DFT results

1. Co4GaAl3 (Pmmm), Ge substituting for Al (site 2 of 2), 1 in 12: r2SCAN+rVV10 near-Fermi-level density of states (DOS, window half-width ≈ 0.4 eV) 0.555 states/eV per atom